Formula  Space group  Functional  Result
Ca$_2$B$_2$O$_5$  P2$_1$2$_1$2$_1$  r2SCAN  highest polar longitudinal optical phonon frequency 1481 cm-1
Lu$_2$WO$_6$  P2$_1$2$_1$2$_1$  r2SCAN  effective LO phonon energy ħω_LO 70 meV